Relaxed structures from a DFT study of interstitial Zn at the P core of the Lomer edge dislocation in GaP (F-43m)

They can include metastable forms and reference structures, such as a clean host or a free molecule. Learned potentials proposed many of the starting structures, and made any amorphous part.

The defect in the dipole's cell (Ga280P280Zn, charge +1, net moment 1 μB), relaxed in r2SCAN:
561
Lattice="19.1433 -19.3605 -1.9294 19.1434 19.3605 1.9258 0 0 15.4207" pbc="T T T"
Ga 27.355 -6.177 -0.056
P 29.307 -4.741 -0.081
Ga 19.195 -17.295 -0.009
P 21.203 -15.916 -0.006
P 17.404 -15.844 -0.008
Ga 19.66 -11.77 -0.007
Ga 23.494 -11.812 -0.008
Ga 15.909 -11.677 -0.005
Ga 12.145 -11.516 -0.003
P 25.487 -10.466 -0.011
P 21.594 -10.392 -0.008
P 10.205 -10.264 -0.002
P 14.075 -10.269 -0.004
P 17.817 -10.34 -0.006
Ga 8.287 -6.43 -0.002
Ga 12.119 -6.428 -0.005
Ga 15.868 -6.315 -0.007
Ga 19.584 -6.231 -0.008
Ga 23.434 -6.222 -0.012
Ga 31.306 -6.134 -0.009
P 10.203 -5.18 -0.004
P 6.462 -5.028 -0.001
P 13.945 -5.027 -0.006
P 17.649 -4.845 -0.006
P 21.453 -4.835 -0.007
P 25.332 -4.79 -0.012
P 33.342 -4.765 0.01
Ga 8.984 -1.211 -0.005
Ga 11.426 -1.212 -0.008
Ga 5.329 -0.792 -0.004
Ga 15.087 -0.792 -0.007
Ga 1.487 -0.713 -0.004
Ga 18.932 -0.716 -0.007
Ga 22.806 -0.671 -0.011
Ga 35.902 -0.665 -0.006
Ga 26.729 -0.575 -0.021
Ga 32.002 -0.532 0.003
Zn 28.778 -3.597 1.841
P 18.836 -18.635 1.926
Ga 21.406 -14.552 1.923
Ga 17.6 -14.493 1.926
P 23.413 -13.207 1.921
P 19.555 -13.133 1.923
P 15.839 -12.998 1.924
Ga 10.204 -8.975 1.925
Ga 14.067 -8.979 1.923
Ga 17.819 -9.002 1.922
Ga 21.595 -9.005 1.92
Ga 25.476 -9.036 1.917
Ga 29.342 -9.037 1.919
P 8.269 -7.716 1.925
P 12.139 -7.715 1.923
P 15.939 -7.629 1.922
P 19.683 -7.598 1.921
P 23.521 -7.622 1.919
P 27.401 -7.577 1.91
Ga 10.202 -3.909 1.924
Ga 6.567 -3.722 1.927
Ga 13.843 -3.72 1.921
Ga 17.45 -3.491 1.922
Ga 21.24 -3.463 1.921
Ga 25.109 -3.389 1.915
Ga 33.559 -3.361 1.939
P 8.46 -2.445 1.924
P 11.947 -2.448 1.922
P 4.927 -2.126 1.925
P 15.488 -2.128 1.923
P 19.256 -2.065 1.922
P 23.075 -2.032 1.921
P 35.625 -2.025 1.927
P 26.988 -1.926 1.907
Ga 7.874 1.831 1.923
Ga 12.544 1.827 1.923
Ga 3.903 2.016 1.923
Ga 16.518 2.013 1.923
Ga 20.375 2.059 1.922
Ga 24.155 2.125 1.917
Ga 34.579 2.164 1.895
Ga 27.702 2.565 1.918
Ga 31.005 2.566 1.921
P 10.209 2.985 1.923
P 6.006 3.327 1.922
P 14.413 3.324 1.923
P 18.363 3.441 1.923
P 22.178 3.495 1.922
P 25.756 3.761 1.923
P 32.948 3.767 1.923
P 29.353 4.111 1.925
Ga 8.269 7.414 1.92
Ga 12.143 7.416 1.922
Ga 16.058 7.551 1.924
Ga 19.896 7.587 1.924
Ga 23.646 7.681 1.924
Ga 27.41 7.843 1.924
P 10.205 8.879 1.92
P 14.063 8.902 1.922
P 17.96 8.968 1.925
P 21.737 9.019 1.925
P 25.478 9.089 1.924
Ga 23.682 13.045 1.925
Ga 19.962 13.132 1.924
Ga 16.1 13.155 1.928
P 18.093 14.531 1.927
P 21.901 14.516 1.925
P 31.779 -1.802 1.964
Ga 29.645 -1.592 3.45
Ga 23.494 -11.812 3.849
P 25.488 -10.465 3.847
P 21.594 -10.392 3.849
Ga 15.868 -6.315 3.849
Ga 19.583 -6.232 3.85
Ga 23.432 -6.222 3.85
Ga 31.307 -6.131 3.842
P 13.945 -5.027 3.849
P 17.648 -4.845 3.85
P 21.451 -4.835 3.849
P 25.324 -4.783 3.847
P 8.251 5.969 3.849
P 12.134 11.79 3.847
Ga 19.194 -17.296 3.859
P 21.202 -15.916 3.852
P 17.407 -15.839 3.864
Ga 19.66 -11.769 3.852
Ga 15.908 -11.677 3.853
Ga 12.144 -11.516 3.852
P 10.205 -10.264 3.853
P 14.075 -10.269 3.852
P 17.817 -10.34 3.851
Ga 8.287 -6.43 3.853
Ga 12.119 -6.429 3.851
Ga 27.343 -6.171 3.867
P 10.203 -5.18 3.852
P 6.463 -5.028 3.855
P 33.352 -4.775 3.851
P 29.303 -4.718 3.859
Ga 8.984 -1.213 3.854
Ga 11.428 -1.214 3.851
Ga 5.336 -0.792 3.854
Ga 15.086 -0.792 3.851
Ga 1.504 -0.714 3.854
Ga 18.929 -0.716 3.851
Ga 22.797 -0.671 3.853
Ga 35.953 -0.671 3.854
Ga 26.701 -0.569 3.855
Ga 32.227 -0.466 3.874
P 7.44 0.51 3.852
P 12.979 0.505 3.851
P 3.542 0.672 3.853
P 16.884 0.668 3.851
P 20.748 0.715 3.851
P 24.611 0.801 3.854
P 34.21 0.88 3.873
P 28.223 1.286 3.851
P 30.494 1.276 3.852
Ga 10.208 4.455 3.851
Ga 6.161 4.712 3.85
Ga 14.255 4.711 3.851
Ga 18.154 4.807 3.851
Ga 21.966 4.852 3.852
Ga 25.657 5.083 3.851
Ga 33.046 5.087 3.852
Ga 29.35 5.358 3.851
P 12.164 5.969 3.85
P 16.144 6.154 3.852
P 20.009 6.22 3.852
P 23.719 6.357 3.852
P 27.416 6.563 3.852
P 31.284 6.563 3.851
Ga 14.069 10.334 3.85
Ga 17.954 10.357 3.852
Ga 21.731 10.358 3.853
Ga 25.485 10.38 3.852
P 16.026 11.744 3.852
P 23.612 11.731 3.853
P 19.867 11.764 3.852
Ga 18.315 15.905 3.853
Ga 22.106 15.87 3.852
P 20.304 17.3 3.852
P 18.8 -18.645 5.78
Ga 21.404 -14.552 5.78
Ga 17.601 -14.492 5.793
P 23.412 -13.207 5.777
P 19.555 -13.131 5.783
P 15.837 -12.999 5.781
Ga 10.204 -8.975 5.78
Ga 14.067 -8.978 5.779
Ga 17.819 -9.002 5.778
Ga 21.594 -9.005 5.778
Ga 25.47 -9.044 5.782
P 8.269 -7.716 5.781
P 12.139 -7.715 5.779
P 15.939 -7.629 5.777
P 19.684 -7.598 5.778
P 23.521 -7.623 5.778
P 27.397 -7.592 5.789
Ga 10.202 -3.907 5.78
Ga 6.565 -3.721 5.783
Ga 13.845 -3.719 5.777
Ga 17.46 -3.49 5.777
Ga 21.267 -3.46 5.776
Ga 25.181 -3.387 5.777
Ga 33.513 -3.376 5.774
Ga 29.276 -3.259 5.768
P 8.458 -2.445 5.783
P 11.95 -2.448 5.781
P 4.92 -2.128 5.78
P 15.493 -2.129 5.778
P 19.272 -2.066 5.778
P 23.118 -2.035 5.777
P 35.588 -2.028 5.776
P 27.094 -1.932 5.785
P 31.622 -1.898 5.757
Ga 7.873 1.83 5.781
Ga 12.544 1.827 5.779
Ga 3.902 2.015 5.782
Ga 16.519 2.013 5.779
Ga 20.376 2.059 5.781
Ga 24.154 2.126 5.786
Ga 34.585 2.17 5.825
Ga 27.699 2.567 5.785
Ga 31.006 2.566 5.785
P 10.209 2.985 5.779
P 6.005 3.327 5.779
P 14.414 3.324 5.779
P 18.364 3.44 5.78
P 22.178 3.495 5.782
P 25.754 3.763 5.78
P 32.949 3.769 5.783
P 29.353 4.11 5.777
Ga 8.268 7.414 5.778
Ga 12.143 7.416 5.778
Ga 16.059 7.551 5.779
Ga 19.896 7.587 5.78
Ga 23.646 7.681 5.78
Ga 27.41 7.843 5.779
P 10.204 8.879 5.777
P 14.063 8.901 5.778
P 17.96 8.967 5.78
P 21.737 9.019 5.78
P 25.478 9.09 5.78
Ga 23.683 13.044 5.781
Ga 16.107 13.146 5.781
Ga 19.965 13.13 5.781
P 18.096 14.529 5.779
P 21.903 14.516 5.78
Ga 19.176 -17.301 7.709
P 17.375 -15.864 7.71
P 21.189 -15.922 7.705
Ga 19.661 -11.767 7.708
Ga 23.493 -11.814 7.706
Ga 15.907 -11.676 7.708
Ga 12.142 -11.515 7.709
P 25.487 -10.469 7.707
P 21.595 -10.391 7.706
P 10.204 -10.262 7.708
P 14.074 -10.268 7.707
P 17.816 -10.34 7.706
Ga 8.287 -6.429 7.709
Ga 12.12 -6.428 7.707
Ga 15.871 -6.314 7.704
Ga 19.59 -6.229 7.705
Ga 23.442 -6.218 7.704
Ga 27.369 -6.135 7.702
Ga 31.328 -6.13 7.698
P 10.204 -5.18 7.708
P 6.461 -5.028 7.71
P 13.947 -5.027 7.705
P 17.654 -4.845 7.705
P 21.462 -4.833 7.704
P 25.343 -4.78 7.704
P 33.352 -4.77 7.705
P 29.349 -4.663 7.709
Ga 8.985 -1.208 7.71
Ga 11.424 -1.208 7.707
Ga 5.325 -0.792 7.709
Ga 15.09 -0.793 7.706
Ga 1.477 -0.715 7.709
Ga 18.939 -0.717 7.706
Ga 22.818 -0.673 7.707
Ga 35.886 -0.669 7.708
Ga 26.758 -0.577 7.714
Ga 31.944 -0.57 7.707
P 7.432 0.508 7.707
P 12.982 0.505 7.706
P 3.526 0.667 7.707
P 16.889 0.666 7.706
P 20.76 0.712 7.706
P 24.64 0.787 7.708
P 34.07 0.798 7.712
P 28.229 1.28 7.707
P 30.473 1.284 7.708
Ga 10.208 4.454 7.707
Ga 6.159 4.712 7.707
Ga 14.255 4.711 7.707
Ga 18.154 4.807 7.707
Ga 21.966 4.852 7.71
Ga 25.656 5.084 7.708
Ga 33.042 5.09 7.711
Ga 29.35 5.356 7.707
P 8.25 5.968 7.705
P 12.165 5.968 7.706
P 16.145 6.154 7.707
P 20.009 6.221 7.708
P 23.719 6.358 7.708
P 27.416 6.562 7.706
P 31.281 6.566 7.707
Ga 10.206 10.322 7.705
Ga 14.071 10.333 7.706
Ga 17.956 10.356 7.709
Ga 21.732 10.358 7.709
Ga 25.485 10.38 7.708
P 16.028 11.743 7.709
P 23.613 11.731 7.709
P 12.14 11.793 7.702
P 19.868 11.763 7.709
Ga 18.291 15.902 7.707
Ga 22.096 15.871 7.708
P 20.287 17.297 7.706
P 18.793 -18.648 9.635
Ga 21.399 -14.556 9.631
Ga 17.593 -14.501 9.631
P 23.407 -13.213 9.629
P 19.549 -13.137 9.631
P 15.835 -13 9.634
Ga 10.204 -8.974 9.636
Ga 14.068 -8.977 9.634
Ga 17.821 -9 9.633
Ga 21.598 -9.003 9.632
Ga 25.481 -9.032 9.629
P 8.268 -7.716 9.636
P 12.14 -7.715 9.634
P 15.941 -7.628 9.632
P 19.687 -7.596 9.632
P 23.527 -7.619 9.632
P 27.414 -7.569 9.627
Ga 10.202 -3.905 9.635
Ga 6.563 -3.72 9.638
Ga 13.846 -3.718 9.632
Ga 17.466 -3.489 9.632
Ga 21.281 -3.458 9.632
Ga 25.217 -3.379 9.632
Ga 33.481 -3.375 9.636
Ga 29.351 -3.225 9.628
P 8.455 -2.445 9.636
P 11.951 -2.447 9.634
P 4.915 -2.129 9.636
P 15.497 -2.13 9.633
P 19.28 -2.068 9.633
P 23.137 -2.037 9.632
P 35.561 -2.033 9.634
P 27.144 -1.933 9.632
P 31.556 -1.927 9.634
Ga 7.867 1.829 9.634
Ga 12.546 1.827 9.633
Ga 3.892 2.013 9.635
Ga 16.522 2.012 9.634
Ga 20.381 2.057 9.634
Ga 24.165 2.117 9.637
Ga 34.538 2.122 9.642
Ga 27.7 2.563 9.636
Ga 31.001 2.565 9.637
P 10.208 2.982 9.633
P 5.998 3.324 9.633
P 14.416 3.323 9.634
P 18.367 3.439 9.634
P 22.184 3.491 9.635
P 25.756 3.761 9.635
P 32.944 3.765 9.635
P 29.349 4.11 9.635
Ga 8.27 7.413 9.633
Ga 12.145 7.415 9.633
Ga 16.059 7.551 9.635
Ga 19.896 7.587 9.636
Ga 23.646 7.681 9.636
Ga 27.41 7.843 9.635
P 10.207 8.879 9.633
P 14.064 8.901 9.634
P 17.96 8.968 9.636
P 21.738 9.019 9.636
P 25.478 9.09 9.635
Ga 23.682 13.045 9.636
Ga 16.109 13.149 9.635
Ga 19.963 13.132 9.636
P 18.093 14.531 9.635
P 21.9 14.516 9.635
P 25.485 -10.474 11.548
P 29.35 -4.655 11.548
Ga 19.182 -17.299 11.559
P 17.386 -15.856 11.556
P 21.194 -15.92 11.559
Ga 19.659 -11.77 11.557
Ga 23.491 -11.817 11.553
Ga 15.907 -11.677 11.56
Ga 12.143 -11.516 11.562
P 21.594 -10.394 11.556
P 10.204 -10.263 11.563
P 14.075 -10.269 11.561
P 17.816 -10.34 11.559
Ga 8.287 -6.429 11.564
Ga 12.12 -6.427 11.562
Ga 15.871 -6.313 11.559
Ga 19.591 -6.228 11.559
Ga 23.446 -6.216 11.558
Ga 27.376 -6.13 11.552
Ga 31.322 -6.127 11.559
P 10.204 -5.18 11.562
P 6.46 -5.028 11.565
P 13.948 -5.027 11.559
P 17.655 -4.845 11.56
P 21.464 -4.833 11.56
P 25.348 -4.777 11.558
P 33.347 -4.769 11.567
Ga 8.986 -1.206 11.562
Ga 11.422 -1.206 11.559
Ga 5.322 -0.792 11.563
Ga 15.091 -0.793 11.56
Ga 1.471 -0.716 11.564
Ga 18.941 -0.717 11.56
Ga 22.823 -0.674 11.56
Ga 35.874 -0.671 11.564
Ga 26.774 -0.584 11.562
Ga 31.922 -0.585 11.576
P 7.43 0.508 11.562
P 12.983 0.505 11.561
P 3.523 0.666 11.562
P 16.891 0.665 11.561
P 20.763 0.711 11.561
P 24.648 0.782 11.561
P 34.053 0.788 11.565
P 28.229 1.283 11.564
P 30.471 1.285 11.564
Ga 10.208 4.452 11.56
Ga 6.158 4.71 11.56
Ga 14.256 4.71 11.561
Ga 18.155 4.806 11.561
Ga 21.966 4.851 11.561
Ga 25.658 5.082 11.563
Ga 33.04 5.087 11.562
Ga 29.348 5.356 11.563
P 8.25 5.965 11.559
P 12.165 5.966 11.56
P 16.146 6.152 11.561
P 20.009 6.22 11.562
P 23.72 6.357 11.563
P 27.415 6.563 11.562
P 31.28 6.564 11.561
Ga 10.208 10.326 11.558
Ga 14.072 10.334 11.561
Ga 17.955 10.358 11.564
Ga 21.731 10.359 11.563
Ga 25.485 10.38 11.563
P 16.027 11.747 11.564
P 23.612 11.731 11.564
P 12.141 11.797 11.558
P 19.867 11.765 11.564
Ga 18.273 15.905 11.564
Ga 22.088 15.872 11.563
P 20.275 17.295 11.562
P 18.812 -18.642 13.488
Ga 21.405 -14.552 13.485
Ga 17.601 -14.495 13.481
P 23.412 -13.208 13.484
P 19.555 -13.133 13.485
P 15.838 -13 13.488
Ga 10.205 -8.975 13.491
Ga 14.067 -8.979 13.488
Ga 17.82 -9.002 13.486
Ga 21.594 -9.006 13.484
Ga 25.469 -9.049 13.471
P 8.269 -7.717 13.491
P 12.139 -7.715 13.489
P 15.939 -7.629 13.487
P 19.684 -7.598 13.486
P 23.522 -7.625 13.482
P 27.393 -7.603 13.454
Ga 10.201 -3.906 13.489
Ga 6.563 -3.721 13.493
Ga 13.845 -3.718 13.486
Ga 17.464 -3.489 13.487
Ga 21.276 -3.459 13.488
Ga 25.209 -3.384 13.489
Ga 33.477 -3.372 13.5
Ga 29.335 -3.241 13.488
P 8.456 -2.445 13.488
P 11.95 -2.447 13.485
P 4.916 -2.128 13.491
P 15.495 -2.129 13.488
P 19.277 -2.067 13.488
P 23.131 -2.038 13.487
P 35.564 -2.032 13.493
P 27.134 -1.937 13.488
P 31.558 -1.922 13.517
Ga 7.87 1.83 13.488
Ga 12.545 1.827 13.487
Ga 3.896 2.014 13.488
Ga 16.52 2.012 13.487
Ga 20.377 2.058 13.486
Ga 24.158 2.121 13.483
Ga 34.555 2.137 13.476
Ga 27.7 2.559 13.496
Ga 31.001 2.567 13.492
P 10.208 2.983 13.488
P 6 3.325 13.488
P 14.414 3.324 13.489
P 18.365 3.44 13.488
P 22.18 3.493 13.487
P 25.757 3.76 13.49
P 32.946 3.765 13.488
P 29.348 4.11 13.491
Ga 8.27 7.412 13.485
Ga 12.145 7.414 13.486
Ga 16.06 7.55 13.488
Ga 19.896 7.587 13.49
Ga 23.646 7.681 13.489
Ga 27.41 7.843 13.49
P 10.208 8.877 13.483
P 14.065 8.899 13.486
P 17.96 8.968 13.491
P 21.737 9.019 13.49
P 25.478 9.089 13.49
Ga 23.681 13.046 13.491
Ga 19.961 13.134 13.491
Ga 16.105 13.151 13.493
P 18.09 14.532 13.492
P 21.899 14.516 13.49
P 7.436 0.509 15.416
P 12.98 0.505 15.416
P 3.533 0.67 15.417
P 16.885 0.667 15.415
P 20.752 0.714 15.414
P 24.625 0.793 15.409
P 34.103 0.821 15.402
P 28.229 1.269 15.421
P 30.477 1.284 15.418
Ga 10.208 4.454 15.414
Ga 6.16 4.712 15.414
Ga 14.255 4.711 15.416
Ga 18.154 4.807 15.416
Ga 21.965 4.852 15.415
Ga 25.656 5.083 15.416
Ga 33.043 5.087 15.414
Ga 29.35 5.357 15.417
P 8.251 5.968 15.414
P 12.165 5.969 15.415
P 16.144 6.154 15.417
P 20.008 6.22 15.417
P 23.719 6.358 15.417
P 27.416 6.562 15.418
P 31.282 6.565 15.416
Ga 10.207 10.321 15.41
Ga 14.071 10.332 15.413
Ga 17.954 10.359 15.419
Ga 21.731 10.358 15.418
Ga 25.484 10.38 15.418
P 16.025 11.747 15.42
P 23.612 11.731 15.418
P 12.143 11.79 15.411
P 19.867 11.764 15.418
Ga 18.275 15.906 15.42
Ga 22.09 15.872 15.418
P 20.277 17.296 15.418
